Calculated properties

* Σ3 (112) symmetric tilt grain boundary about the [1-10] axis in CsCl-type NiAl, with Ag substituting for Ni, 4.98 solute atoms per nm²: r²SCAN (remark: the solute changed the boundary's structure) shortest Ag-Al contact 2.48 angstrom, shortest Ag-Ni contact 2.61 angstrom, net atomic charge of the Ag solute from Bader analysis -1.45 e, GB expansion along the plane normal, referenced to the clean GB 0.25 angstrom